compound	theory	remark	result
film of rhombohedral CuAlO2 (01-12) on cubic TaRuSb (110)	r2SCAN+rVV10	-	ideal work of separation 1.75 J/m2; closest atomic contact across the interface 2.12 Å; interface dipole potential -0.86 eV
film of tetragonal TiGa3 (112) on tetragonal MgH2 (100)	r2SCAN+rVV10	this method failed a lab check: work of separation	ideal work of separation 1.15 J/m2
Pb (111)–ML MoS2 interface	r2SCAN+rVV10	-	work of separation without relaxation 0.448 J/m2; interface distance d 3.227 Å; contact work function 3.850 eV; vacuum level with the sheet relative to that without it 0.690 eV
β-Al0.25In0.25Ga1.5O3/β-Al1.5In0.25Ga0.25O3 interface (substrate: β-Al0.25In0.25Ga1.5O3(010))	a dielectric-dependent hybrid with spin–orbit coupling	-	Ec(second layer) - Ec(first layer) 0.927 eV; calculated energy gap of the first layer 4.944 eV; calculated energy gap of the second layer 6.067 eV
P213 CoSi(110) on Pnma Ca2Ge(011)	r2SCAN+rVV10	-	closest atomic contact across the interface 2.45 Å; interface dipole potential 2.55 eV
film of rhombohedral NiBr2 (0001) on cubic Cs2TeBr6 (111)	r2SCAN+rVV10	-	ideal work of separation 0.19 J/m2; closest atomic contact across the interface 3.64 Å; interface dipole potential -0.02 eV
trigonal Ti6O (0001) on top of hexagonal BN (0001)	r2SCAN+rVV10 with HSE06 band edges	this method failed a lab check: a barrier's change between two metals on one substrate	electron Schottky barrier 2.08 eV; hole Schottky barrier 3.44 eV
Au (111) on top of PbF2 (111)	r2SCAN+rVV10 with HSE06 band edges	-	electron Schottky barrier 3.06 eV